Simulation summary

With r2SCAN, we obtain for a neutral Hg vacancy in K2HgSnSe4 [I-42m] (32-atom cell) a net spin magnetization integrated over the cell of 2 Bohr magnetons and a maximum site-projected spin moment of 0.325 Bohr magnetons. Calculations on a Bi_{Se} center in hexagonal francium scandium selenide (FrScSe2) [P6_3/mmc, No. 194] (sublattice concentration 1/16) with B1WC (remark: doubtful) yield a net spin magnetization integrated over the cell of 0.000 Bohr magnetons and a maximum site-projected spin moment of 0.000 Bohr magnetons. With PBEsol, we obtain for a V_{Cd}^{0} center (site 3 of 3) in trigonal Cd3Zn3SSe5 [P3m1, No. 156] (supercell size: 36 atoms) (remark: doubtful) a net spin magnetization integrated over the cell of 0.437 Bohr magnetons and a maximum site-projected spin moment of 0.085 Bohr magnetons. With PBEsol+D3, we obtain for a neutral Al vacancy in InGaAlP3 [Cc] (36-atom cell) (remark: doubtful: the moment doesn't fit the electron count, so bands are partly filled on this k-mesh) a net spin magnetization integrated over the cell of 0.652 Bohr magnetons and a maximum site-projected spin moment of 0.277 Bohr magnetons. Calculations on a neutral Ta vacancy in TaNbO5 [Pm] (28-atom cell) with revTPSS yield a net spin magnetization integrated over the cell of 5 Bohr magnetons and a maximum site-projected spin moment of 0.882 Bohr magnetons. With r2SCAN, we obtain for a Mg_{In} center in orthorhombic In2MnTeO8 [Cmmm, No. 65] (sublattice concentration 1/4) a net spin magnetization integrated over the cell of 5 Bohr magnetons and a maximum site-projected spin moment of 2.578 Bohr magnetons. Calculations on a Cr_{Cu} center in tetragonal CuAlTe2 (copper aluminum ditelluride) [I-42d, No. 122] (sublattice concentration 1/8) with r2SCAN yield a net spin magnetization integrated over the cell of 4.999 Bohr magnetons and a maximum site-projected spin moment of 4.186 Bohr magnetons. Calculations on a neutral O vacancy (site 1 of 3) in Ba3Fe3Si2TaO14 [P321] (46-atom cell) with AM05 (remark: not the ground state) yield a net spin magnetization integrated over the cell of 30 Bohr magnetons and a maximum site-projected spin moment of 3.955 Bohr magnetons. Calculations on a Pd_{Rh} center in trigonal RhTeBr [P3m1, No. 156] (sublattice concentration 1/9) with BEEF-vdW (remark: doubtful) yield a net spin magnetization integrated over the cell of 0.407 Bohr magnetons and a maximum site-projected spin moment of 0.114 Bohr magnetons. With PBEsol, we obtain for a V_{Cu}^{0} center in trigonal copper rhodium fluoride (CuRhF6) [P-31c, No. 163] (supercell size: 48 atoms) a net spin magnetization integrated over the cell of 13 Bohr magnetons and a maximum site-projected spin moment of 0.760 Bohr magnetons. Calculations on Pb substituting for Cr in KCrS2 [R3m] (1 in 7) with MGGAC yield a net spin magnetization integrated over the cell of 17.01 Bohr magnetons and a maximum site-projected spin moment of 3.050 Bohr magnetons. Calculations on a Ge_{Ga} center in orthorhombic Mg2GaPN4 [Pmn2_1, No. 31] (sublattice concentration 1/4) with r2SCAN+D3(BJ) yield a net spin magnetization integrated over the cell of 1 Bohr magnetons and a maximum site-projected spin moment of 0.164 Bohr magnetons. With PBEsol, we obtain for a neutral Zr vacancy in Zr2TiGeO8 [C2/m] (36-atom cell) (remark: doubtful: the moment doesn't fit the electron count, so bands are partly filled on this k-mesh) a net spin magnetization integrated over the cell of 3.388 Bohr magnetons and a maximum site-projected spin moment of 0.373 Bohr magnetons. Calculations on an Y_{Zn}^{0} center in tetragonal yttrium iron zinc carbide (Y2FeZnC) [P4/mmm, No. 123] (supercell size: 30 atoms) with GAM (remark: doubtful) yield a net spin magnetization integrated over the cell of 2.135 Bohr magnetons. Calculations on a Bi_{Sn} center in monoclinic tin tungsten oxide (SnWO5) [C2, No. 5] (sublattice concentration 1/4) with WC (remark: doubtful) yield a net spin magnetization integrated over the cell of 0.256 Bohr magnetons and a maximum site-projected spin moment of 0.065 Bohr magnetons. Calculations on a V_{Cs}^{0} center in monoclinic CsTaP2O8 [C2/m, No. 12] (supercell size: 48 atoms) with r2SCAN+D3(BJ)-ATM (remark: doubtful) yield a net spin magnetization integrated over the cell of 1 Bohr magnetons.